Calculations on an In atom (bonded to 5 O at 2.07 to 2.21 Å) in melt-quenched amorphous InGaZnO₄ (quench rate 3 K/ps) (melt-quench model no. 3, without defects) with r2SCAN meta-GGA (remark: such values missed their lab check, which had only other elements; a learned potential made the glass) yield a quadrupole coupling C_Q of ¹¹⁵In of 218 MHz and a field-gradient asymmetry η of 0.38.